First-principles data

| compound | system | method | remark | result |
|---|---|---|---|---|
| splitting of the Si–Si bond of the Si model cluster SiH3-SiH3 on reaction with the HF2⁻ anion under aqueous conditions | with 2 extra explicit water molecules and 1 M etchant, via an associative route | PBE0-D3(BJ)/SMD//B3LYP-D4 | this method missed its lab check | ΔG_RC relative to isolated reactants (T = 25 °C) 30.1 kJ mol⁻¹; ΔG of TS1 for Si-F bond formation at 25 °C with respect to the separate reactants 69.6 kJ mol⁻¹; G_rel of the 1st intermediate (adduct, T = 25 °C, referenced to separated reactants) 64.0 kJ mol⁻¹; ΔG(separated reactants → Int2) at 25 °C, with the bond cleaved and a new substituent on the central atom 101.1 kJ mol⁻¹; free-energy change from the separated reactants to the third transition state at 25 °C (formation of the Si-F bond and transfer of 3 H) 102.0 kJ mol⁻¹; free energy of the product complex with respect to the isolated reactants at 25 °C -54.7 kJ mol⁻¹ |
| Ge–N bond scission by HF(aq) in the GeF3-NH2 cluster model of an oxidized Ge nitride surface | with 3 extra explicit water molecules and 1 M etchant, via an associative route | DLPNO-CCSD(T)/CBS//B3LYP-D4 plus ωB97M-V/SMD solvation | this method missed its lab check | ΔG_RC relative to isolated reactants (T = 25 °C) 32.1 kJ mol⁻¹; G_rel of the 1st intermediate (adduct, T = 25 °C, referenced to separated reactants) -4.9 kJ mol⁻¹; G_rel of the 2nd TS (2 H transfers, T = 25 °C, zero at isolated reactants) 0.7 kJ mol⁻¹; ΔG of the second intermediate vs. separated reactants (adduct, 25 °C) -34.7 kJ mol⁻¹; ΔG(TS3, Ge–O formation) vs. separated reactants at 25 °C -25.5 kJ mol⁻¹; Gibbs energy of the third reaction intermediate (adduct) minus the summed Gibbs energies of the individual reactants at 25 °C -76.2 kJ mol⁻¹ |
| Si–O bond cleavage in SiF3-OSn(OH)3 (tin silicate cluster model) by OH⁻ in aqueous solution | with 3 extra explicit water molecules and 1 M etchant, via an associative route | ωB97M-V/C-PCM//B3LYP-D4 | this method missed its lab check; includes the metal's uptake of water; the metal may hold too few waters; forms with a further bridge, which can be much lower, were left out | ΔG_RC relative to isolated reactants (T = 25 °C) -125.7 kJ mol⁻¹; Gibbs free energy of the first transition state (Si-O bond formation and H transfer) relative to the separated reactants at 25 °C -98.3 kJ mol⁻¹; G_rel of the 1st intermediate (adduct, T = 25 °C, referenced to separated reactants) -118.6 kJ mol⁻¹; G_rel of the 2nd TS (2 H transfers, T = 25 °C, zero at isolated reactants) -85.7 kJ mol⁻¹; ΔG of the second intermediate vs. separated reactants (adduct, 25 °C) -114.5 kJ mol⁻¹; ΔG(TS3, Si–O formation) vs. separated reactants at 25 °C -99.3 kJ mol⁻¹ |
| aqueous-phase oxidation of In(OH)2(H2O)-PH2 (a model cluster for InP) with Br2 at the In-P bond | 1 M etchant, +3 explicit H2O, multi-step oxidation | PBE0-D3(BJ)/SMD//B3LYP-D4 | this method missed its lab check; includes the metal's uptake of water; the metal may hold too few waters | ΔG_RC relative to isolated reactants (T = 25 °C) -3.2 kJ mol⁻¹; relative free energy of intermediate 1 from the separated reactants, post oxidant splitting, bond intact and no new group except water on the metal, 25 °C -153.8 kJ mol⁻¹; second-intermediate Gibbs free energy relative to the reactant asymptote, with the bond whole and no new group other than water on the metal after the oxidant has split, 25 °C -170.3 kJ mol⁻¹; ΔG(separated reactants → In-P cleavage TS3) at 25 °C -157.5 kJ mol⁻¹; free energy of the product complex with respect to the isolated reactants at 25 °C -308.6 kJ mol⁻¹ |
| aqueous oxidation of the Si-Si bond of SiH2-SiH2 in the ring SiH2(SiH2)5 (a cluster model of amorphous silicon) by H2O2 | 1 M etchant, +3 explicit H2O, multi-step oxidation | PBE0-D3(BJ)/SMD//B3LYP-D4 | this method missed its lab check | ΔG_RC relative to isolated reactants (T = 25 °C) 29.5 kJ mol⁻¹; G_rel of the intermediate (adduct, 25 °C, separated reactants as reference) 99.9 kJ mol⁻¹; Gibbs free energy of TS2 (Si–O formation, Si–Si and O–O cleavage, H transfer) relative to the separated reactants at 25 °C 114.6 kJ mol⁻¹; free energy of the product complex with respect to the isolated reactants at 25 °C -429.3 kJ mol⁻¹ |
| H3O⁺-mediated Sc–N bond hydrolysis in Sc(OH)F(H2O)–NHSc(OH)2(H2O) (ScN cluster model) in aqueous solution | reactants plus 3 explicit H2O, etchant conc. 1 M, hydrolysis route | ωB97M-V/C-PCM//B3LYP-D4 | this method missed its lab check; includes the metal's uptake of water; the metal may hold too few waters; forms with a further bridge, which can be much lower, were left out | ΔG_RC relative to isolated reactants (T = 25 °C) -161.0 kJ mol⁻¹; Gibbs energy of the transition state relative to the separated reactants (Sc-N breaking and H transfer, 25 °C) -101.4 kJ mol⁻¹; free energy of the product complex with respect to the isolated reactants at 25 °C -216.1 kJ mol⁻¹ |
| Ga–O bond cleavage by HCl in the gallium silicate cluster model Ga(OH)2(H2O)-OSi(OH)3 in aqueous solution | 1 M pre-complexed etchant, +3 explicit H2O, new metal-ligand bond forms first | PBE0-D3(BJ)/SMD//B3LYP-D4 | this method missed its lab check; includes the metal's uptake of water; the metal may hold too few waters; forms with a further bridge, which can be much lower, were left out | ΔG_RC relative to isolated reactants (T = 25 °C) -23.5 kJ mol⁻¹ |
| aqueous etch step in which water breaks the Si-H bond of Si(SiH3)2(OH)-H (cluster model for silicon) with the aid of NH3 | with 3 extra explicit water molecules and 1 M etchant, via an associative route | r²SCAN-D4/SMD//B3LYP-D4 | this method missed its lab check | ΔG_RC relative to isolated reactants (T = 25 °C) 4.7 kJ mol⁻¹; Gibbs free energy of the first transition state (Si-O bond formation and H transfer) relative to the separated reactants at 25 °C 41.0 kJ mol⁻¹; G_rel of the 1st intermediate (adduct, T = 25 °C, referenced to separated reactants) 39.7 kJ mol⁻¹; ΔG(separated reactants → Int2) at 25 °C, with the bond cleaved and a new substituent on the central atom 45.7 kJ mol⁻¹; free energy of the product complex with respect to the isolated reactants at 25 °C -63.6 kJ mol⁻¹ |
| wet-etch step in which aqueous F⁻ breaks the Si-N bond of the SiCN cluster model Si(OH)3-N(CH3)SiH3 | with 3 extra explicit water molecules and 1 M etchant, via an associative route | LC-ωPBE-D3(BJ)/SMD//B3LYP-D4 | this method missed its lab check | ΔG_RC relative to isolated reactants (T = 25 °C) 21.9 kJ mol⁻¹; ΔG of TS1 for Si-F bond formation at 25 °C with respect to the separate reactants 57.8 kJ mol⁻¹; G_rel of the 1st intermediate (adduct, T = 25 °C, referenced to separated reactants) 42.4 kJ mol⁻¹; Gibbs energy ΔG of transition state 2 (transfer of hydrogen) relative to the infinitely separated reactants at 25 °C 66.4 kJ mol⁻¹; ΔG of the second intermediate vs. separated reactants (adduct, 25 °C) 53.9 kJ mol⁻¹; free energy of the H-transfer transition state TS3 relative to the isolated reactants at 25 °C 57.7 kJ mol⁻¹ |
| wet-etch step in which HF in water breaks the Si-O bond of the SiO2 cluster model Si(OH)2F-OSiH3 | 1 explicit waters beyond the reactants, c(etchant) = 1 mol/L, associative | r²SCAN-D4/SMD//B3LYP-D4 | this method missed its lab check | ΔG_RC relative to isolated reactants (T = 25 °C) 14.1 kJ mol⁻¹; Gibbs free energy of the first transition state (Si-F bond formation and 2 H transfers) relative to the separated reactants at 25 °C 47.4 kJ mol⁻¹; G_rel of the 1st intermediate (adduct, T = 25 °C, referenced to separated reactants) 13.1 kJ mol⁻¹; G_rel of the 2nd TS (2 H transfers, T = 25 °C, zero at isolated reactants) 47.6 kJ mol⁻¹; ΔG of the second intermediate vs. separated reactants (adduct, 25 °C) 30.9 kJ mol⁻¹; free energy of the product complex with respect to the isolated reactants at 25 °C 4.1 kJ mol⁻¹ |
| aqueous oxidation of the Si-Si bond of SiF3-SiH2BH3⁻ (a cluster model of boron-doped silicon) by HO2⁻ | 1 M etchant, +3 explicit H2O, multi-step oxidation | DLPNO-CCSD(T)/CBS//B3LYP-D4 plus ωB97M-V/SMD solvation | this method missed its lab check; continuum solvation is poor at so high a charge | ΔG_RC relative to isolated reactants (T = 25 °C) 24.0 kJ mol⁻¹; G_rel of the intermediate (adduct, 25 °C, separated reactants as reference) -13.2 kJ mol⁻¹; Gibbs free energy of TS2 (Si–O formation, Si–Si and O–O cleavage, H transfer) relative to the separated reactants at 25 °C 14.5 kJ mol⁻¹; free energy of the product complex with respect to the isolated reactants at 25 °C -580.6 kJ mol⁻¹ |
| OH⁻ attack on a MoO2(OH)-OMoO2OH cluster representing MoO3 with Mo–O bond rupture in aqueous medium | reactants plus 2 explicit H2O, etchant conc. 1 M, hydrolysis route | ωB97M-V/SMD//B3LYP-D4 | this method missed its lab check; includes the metal's uptake of water; the metal may hold too few waters; forms with a further bridge, which can be much lower, were left out | ΔG_RC relative to isolated reactants (T = 25 °C) -98.9 kJ mol⁻¹; ΔG(separated reactants → TS) at 25 °C for Mo–O rupture -73.1 kJ mol⁻¹; free energy of the product complex with respect to the isolated reactants at 25 °C -83.9 kJ mol⁻¹ |
| neutral aqueous hydrolysis of Si(OSiH3)(OH)2–OH (a cluster mimicking SiO2) at the Si–O bond | microsolvated by 3 additional waters, in pure water, associative channel | ωB97M-V/SMD//B3LYP-D4 | this method missed its lab check | ΔG_RC relative to isolated reactants (T = 25 °C) 11.5 kJ mol⁻¹; ΔG of TS1 for Si-O bond formation at 25 °C with respect to the separate reactants 54.5 kJ mol⁻¹; G_rel of the 1st intermediate (adduct, T = 25 °C, referenced to separated reactants) 53.9 kJ mol⁻¹; ΔG of the second intermediate vs. separated reactants (adduct, 25 °C) 84.8 kJ mol⁻¹; Gibbs energy of the third reaction intermediate (adduct) minus the summed Gibbs energies of the individual reactants at 25 °C 50.8 kJ mol⁻¹; Gibbs free energy of the fourth transition state (Si-O bond cleavage) relative to the separated reactants at 25 °C 55.7 kJ mol⁻¹ |
| the aqueous oxidation of the Ge-Si bond of GeH3-SiH3 (a cluster model of SiGe) by peracetic acid with HF | 3 further explicit waters, etchant at 1 mol/L, its parts already together, one-step oxidation | ωB97M-V/C-PCM//B3LYP-D4 | this method missed its lab check | ΔG_RC relative to isolated reactants (T = 25 °C) 35.2 kJ mol⁻¹; activation Gibbs energy ΔG‡ with respect to separated reactants, Ge–O and Si–O bonds forming, Ge–Si and O–O bonds breaking, H transfer, 25 °C 132.5 kJ mol⁻¹; free energy of the product complex with respect to the isolated reactants at 25 °C -405.6 kJ mol⁻¹ |
| aqueous cleavage of the Si-O bond of Si(OH)3-OH by water (helped by ethylenediamine) | with 3 extra explicit water molecules and 1 M etchant, via an associative route | LC-ωPBE-D3(BJ)/SMD//B3LYP-D4 | this method missed its lab check | ΔG_RC relative to isolated reactants (T = 25 °C) -0.3 kJ mol⁻¹; Gibbs free energy of the first transition state (Si-O bond formation and H transfer) relative to the separated reactants at 25 °C 51.0 kJ mol⁻¹; G_rel of the intermediate (adduct, 25 °C, separated reactants as reference) 32.4 kJ mol⁻¹; ΔG(separated reactants → TS2) for Si–O bond cleavage with 2 transfers of H at 25 °C 51.8 kJ mol⁻¹; free energy of the product complex with respect to the isolated reactants at 25 °C -1.3 kJ mol⁻¹ |
| the aqueous cleavage of the Si-Si bond of SiH2F-SiH3 (a cluster model of silicon) by NH2O⁻ | 3 further explicit waters, etchant at 1 mol/L, associative path | r²SCAN-D4/SMD//B3LYP-D4 | this method missed its lab check | ΔG_RC relative to isolated reactants (T = 25 °C) 21.5 kJ mol⁻¹; G_rel of the 1st intermediate (adduct, T = 25 °C, referenced to separated reactants) -18.3 kJ mol⁻¹; Gibbs energy of the Si–O bond-forming transition state (TS2) at 25 °C measured from the reactants at infinite separation 12.5 kJ mol⁻¹; ΔG of the second intermediate vs. separated reactants (adduct, 25 °C) 2.9 kJ mol⁻¹; Gibbs energy of the third transition state relative to the separated reactants, Si-Si breaks, 25 °C 16.4 kJ mol⁻¹; relative free energy ΔG of the bond-cleaved intermediate Int3 bearing a new group on the centre at 25 °C (separated reactants taken as zero) -24.6 kJ mol⁻¹ |